HSE predicts that an In vacancy with added H near the interface of amorphous HfO2 on amorphous In2O3 (0.8 Å into the amorphous In2O3 from interface 1) (remark: one site in one model; shallow levels aren't counted; includes a wider rearrangement of the stack) has a stable charge with the Fermi level at the VBM of amorphous In2O3 of 3 e and a stable charge with the Fermi level at the CBM of amorphous In2O3 of -2 e.